rhombohedral GeTe, Mo_Ge defect, with the pure elements as reservoirs
functional: r2SCAN+rVV10 with HSE06 band edges
remark: not checked against measurements
midgap formation energy: 1.04 eV
favoured charge state with the Fermi energy at the middle of the band gap: 1 e

rutile TiO2, H_O defect, with the pure elements as reservoirs
functional: r2SCAN with HSE06 band edges
remark: not checked against measurements
midgap formation energy: 3.10 eV
favoured charge state with the Fermi energy at the middle of the band gap: 1 e